Computed values

bare W(110), surface W atom (bonded to 10 W, and to C of the adsorbate; level with the adsorbate-free surface's top heavy atom; one of 2 alike) beside reacted HfCp2Me2 (split into C10H10Hf (on W) and 2 × CH3 (on W)), coverage 0.88 per nm² by r²SCAN on r²SCAN+rVV10 geometries (remark: other products may be lower) → ground-state partial charge on W from Bader analysis 0.23 e, q_Bader(W) with the core hole (hole charge included) -0.36 e